When Rh<sub>2</sub>TeO<sub>6</sub> (P4<sub>2</sub>/mnm) is calculated with r2SCAN+SOC (remark: The undoped crystal's own electrons and holes change the coefficient by 10 μV/K or more up to 10²⁰ per cm³ at 300 K, up to 10²¹ at 600 K and up to 10²¹ at 900 K, and the second set's often at heavier doping and lower temperature too. Those values, of which some even have their sign reversed, hang on the gap, and on giving electrons and holes the same relaxation time. r2SCAN usually makes a gap too narrow. HSE06 gives these bands a gap of 1.51 eV), the electrical conductivity per relaxation time σ/τ of the undoped material at 300 K is 1.0 ×10¹⁸ per Ω m s, the electrical conductivity per relaxation time σ/τ of the undoped material at 600 K is 7.1 ×10¹⁸ per Ω m s and the electrical conductivity per relaxation time σ/τ of the undoped material at 900 K is 16 ×10¹⁸ per Ω m s.
When Sr<sub>2</sub>Sb<sub>2</sub>O<sub>5</sub> (Pnma) is calculated with r2SCAN meta-GGA (remark: without LO-TO splitting), the highest Γ-point phonon frequency is 731 cm^-1.
We ran r2SCAN meta-GGA on Mn4P6ON12 (I-43m) and found that its phonon free energy at 50 K is 102 meV per atom, its phonon free energy at 100 K is 101 meV per atom, its phonon free energy at 200 K is 96 meV per atom, its phonon free energy at 298 K is 85 meV per atom, its phonon free energy at 600 K is 23 meV per atom and its phonon free energy at 1000 K is -109 meV per atom.
We ran r2SCAN+U and HSE06 on BiMnO3 (Pnma) and found that its frequency ω of the strongest infrared-active mode is 299 cm^-1, its band strength A of the most intense IR absorption is 716 km/mol, its sum of infrared (IR) band intensities is 5710 km/mol and its highest polar LO phonon frequency is 661 cm^-1.
We ran r2SCAN+SOC on free carriers (electrons) in SnBa<sub>2</sub>OF<sub>6</sub> (Cc) and found that its Seebeck coefficient at 300 K and a carrier concentration of 1e+18 cm⁻³ is -447 uV/K, its Seebeck coefficient at 300 K and a carrier concentration of 1e+19 cm⁻³ is -254 uV/K, its Seebeck coefficient at 300 K and a carrier concentration of 1e+20 cm⁻³ is -93 uV/K and its Seebeck coefficient at 300 K and a carrier concentration of 1e+21 cm⁻³ is -25 uV/K.
We ran r2SCAN meta-GGA on K<sub>2</sub>C<sub>2</sub>O<sub>4</sub> (Pbam) and found that its pressure coefficient of the highest-frequency mode is 7.0 cm-1/GPa, its Gruneisen parameter of the highest phonon mode is 0.15, its lowest Grüneisen parameter among modes from 50 cm-1 upward is -0.3 and its bulk modulus is 35 GPa.
We ran r2SCAN+rVV10 on Fe<sub>2</sub>BaSe<sub>3</sub> (Pmc2<sub>1</sub>) (300 K) and found that its median phonon group velocity (heat-carrying modes, κ<sub>max</sub> direction) is 1.1 km/s and its median phonon lifetime (heat-carrying modes, κ<sub>max</sub> direction) is 2.0 ps.
When CuSe<sub>2</sub>Cl (P2<sub>1</sub>/c) is calculated with r2SCAN+SOC (remark: The undoped crystal's own electrons and holes change the coefficient by 10 μV/K or more up to 10¹⁸ per cm³ at 600 K and up to 10¹⁹ at 900 K, and the second set's often at heavier doping and lower temperature too. Those values, of which some even have their sign reversed, hang on the gap, and on giving electrons and holes the same relaxation time. r2SCAN usually makes a gap too narrow. HSE06 gives these bands a gap of 1.52 eV), the thermopower S (undoped, T = 600 K) is -232 uV/K and the thermopower S (undoped, T = 900 K) is -200 uV/K.
When HgPb<sub>2</sub>O<sub>2</sub>Cl<sub>2</sub> (C2/m) is calculated with r2SCAN+rVV10, the heat capacity per unit mass at constant volume and 298 K is 0.222 kJ/(kg K).
We ran r2SCAN meta-GGA on Ag<sub>5</sub>PO<sub>4</sub>Te (P4/nmm) and found that its mean longitudinal optical phonon energy is 24 meV.
When K<sub>3</sub>NbO<sub>8</sub> (I-42m) is calculated with r2SCAN meta-GGA, the total (electronic + ionic) dielectric constant is 10.4.
When CdZn4Te4Se (Imm2) is calculated with r2SCAN and r2SCAN+rVV10 (remark: signs depend on the cell's orientation), the Pockels coefficient r<sub>51</sub> is 3.80 pm/V, the Pockels coefficient r<sub>13</sub> is 3.80 pm/V, the Pockels coefficient r<sub>42</sub> is -3.69 pm/V, the Pockels coefficient r<sub>23</sub> is -3.60 pm/V and the Pockels coefficient r<sub>33</sub> is 0.08 pm/V.